Computed values

compound, symmetry, method, result, observed
RuReBr₆, No. 162, r2SCAN+rVV10, density 5.84 g/cm³; energy above competing phases 53 meV/atom; cohesive energy 3.32 eV/atom, -
KAuF₄, No. 124, r²SCAN, density 4.79 g/cm³; cohesive energy 3.21 eV/atom, "KAuF4 (KBrF4 type, I4/mcm): density = 5.07 g/cm³ (powder, X-ray density)"
Na2FeO3, Cmc21, r²SCAN, density 2.98 g/cm³; energy above competing phases 56 meV/atom; cohesive energy 4.18 eV/atom, -
Cs₃SbS₃, No. 198, r2SCAN+rVV10, density 3.84 g/cm³; energy above competing phases -84 meV/atom; cohesive energy 3.24 eV/atom, -
PbNi₃Mn₄O₁₂, No. 204, r²SCAN, density 6.90 g/cm³; energy above competing phases 145 meV/atom; cohesive energy 4.80 eV/atom, -
D019 WIr₃, -, GGA-PBE, density 21.45 g/cm³; energy above competing phases -203 meV/atom; cohesive energy 7.96 eV/atom; states at Fermi level 0.54 per eV per atom, -
NaCaFe₄P₄, No. 65, r2SCAN+rVV10, density 4.79 g/cm³; cohesive energy 4.31 eV/atom; states at Fermi level 0.406 per eV per atom, -
Si₂NH₇, No. 4, r2SCAN+D4, density 1.15 g/cm³; energy above competing phases 66 meV/atom, -
Sr₃TiO₅, No. 5, r²SCAN, density 4.95 g/cm³; energy above competing phases 22 meV/atom; cohesive energy 5.94 eV/atom, -
SrLaV2O6, Fm-3m, r²SCAN, density 6.09 g/cm³; energy above competing phases 5 meV/atom; cohesive energy 6.38 eV/atom; states at Fermi level 0.31 per eV per atom, -
K₁₀Cu₃O₇, No. 1, r²SCAN, density 2.67 g/cm³; energy above competing phases 63 meV/atom; cohesive energy 3.13 eV/atom, -
SrAu₂Sn₂, No. 129, r²SCAN, density 9.48 g/cm³; energy above competing phases -39 meV/atom; cohesive energy 3.62 eV/atom; states at Fermi level 0.36 per eV per atom, -
PmCl₂F, No. 15, r²SCAN, density 4.39 g/cm³; energy above competing phases 15 meV/atom, -
BaSiB₂O₆, No. 9, r²SCAN, density 4.46 g/cm³; cohesive energy 6.48 eV/atom, -
CoRh₉, No. 12, GGA-PBE, density 11.85 g/cm³; energy above competing phases 19 meV/atom; cohesive energy 5.64 eV/atom; states at Fermi level 1.31 per eV per atom, -
Na₂SnSiS₄, No. 121, r²SCAN, density 2.84 g/cm³; energy above competing phases 93 meV/atom; cohesive energy 3.66 eV/atom, -
Ti₂CuBe₃, No. 166, r²SCAN, density 4.44 g/cm³; energy above competing phases -2 meV/atom; cohesive energy 4.34 eV/atom; states at Fermi level 0.39 per eV per atom, -
MnCu₄Te₂, No. 166, r2SCAN+rVV10, density 7.52 g/cm³; energy above competing phases 149 meV/atom; cohesive energy 3.61 eV/atom; states at Fermi level 0.23 per eV per atom, -
GdMg4Pt, P-62m, r²SCAN, density 5.61 g/cm³; energy above competing phases 153 meV/atom; cohesive energy 3.09 eV/atom; states at Fermi level 0.63 per eV per atom, -
WCoB, No. 62, r²SCAN, density 13.92 g/cm³; cohesive energy 6.67 eV/atom; states at Fermi level 0.20 per eV per atom, density = 13.69 g/cm³
KYBe4N4, I4/mcm, r2SCAN+rVV10, density 3.14 g/cm³; energy above competing phases 8 meV/atom; cohesive energy 5.25 eV/atom, -
CsKCaSi₄, No. 11, r²SCAN, density 2.57 g/cm³; energy above competing phases 29 meV/atom; cohesive energy 3.43 eV/atom, -
ZrI₂Cl, No. 59, r2SCAN+rVV10, density 4.51 g/cm³; energy above competing phases 6 meV/atom; cohesive energy 3.99 eV/atom, -
MnAg₉O₂, No. 164, r²SCAN, density 9.40 g/cm³; energy above competing phases 26 meV/atom; cohesive energy 3.37 eV/atom; states at Fermi level 0.30 per eV per atom, -